Calculated properties

formula & symmetry & theory & remark & net magnetic moment μ [μB/atom] \\
\hline
Na1 Pb1 Pt3 Tl1 & P6$_3$/mmc & r²SCAN+rVV10 & - & 0.00 \\
CoCrHTeO6 & Pc & r²SCAN+U & - & 0.00 \\
Ag1 K1 S1 & I4/mmm & DFT-PBE & - & 0.00 \\
Cu1 F6 Pb2 & Cmcm & DFT (r2SCAN) & - & 0.00 \\
RbNa5As2 & P-3m1 & r²SCAN+rVV10 & - & 0.00 \\
Ba1 Cs1 F1 Po1 & P4/nmm & DFT (r2SCAN) & - & 0.00 \\
B1 H1 Ti1 & P6$_3$/mmc & DFT-PBE & - & 0.00 \\
Ca4FeO5 & R-3m & DFT (r2SCAN) & the magnetic order is undecided & 0.40 \\
C2 O2 Ti3 & R$\bar{3}$m & r²SCAN+rVV10 & - & 0.00 \\
Bi1 F5 Sr1 & C2/c & DFT-PBE & - & 0.00 \\
Cl6 N1 P1 Si1 & C2/m & r²SCAN+D4 & - & 0.00 \\
Al2 B2 Rh9 Y5 & R$\bar{3}$m & DFT (r2SCAN) & - & 0.00 \\